{"formula": "hexagonal GaEuGe", "sg": "No. 194", "xc": "DFT (r2SCAN)", "avg. Bader charge (Eu) [e]": 1.29, "avg. Bader charge (Ga) [e]": -0.29, "avg. Bader charge (Ge) [e]": -1.00}